* rutile titanium(IV) oxide in P4_2/mnm, No. 136, +3% (100) biaxial strain, out-of-plane dimension fixed: rigid-ion Morse (force field) minimum optical phonon frequency ω_min at the Γ point (imaginary modes negative) 208.3 cm^-1
* trigonal Al3As2Sb in P3m1, No. 156, ε_[0001] = +1.5%, uniaxial: HSE06@PBE computed E_gap 1.27 eV